DFT results

Q: What does r²SCAN give for O$_{2}$PbSn (R3m, #160) (-1.5% biaxial strain in the (0001) plane)?
A: The atomic volume is 18 Å³ per atom.

Task: estimate the vdW-DF-cx result for Cu$_{3}$Ni$_{2}$ (P4/mmm, #123).
Answer: atomic volume 11 Å³ per atom